Crystal, Space group, Case, Theory, Cell parameter a [Å], Unit-cell parameter b [Å], Lattice parameter c [Å], Density [g/cm^3], Average nearest-neighbor distance [Å], d_min(W–first shell) [Å]
WGeO4, "Pnna, No. 52", under biaxial strain of +1% in the (010) plane, r2SCAN meta-GGA, 5.602, 11.36, 5.037, 6.639, 1.862, 1.803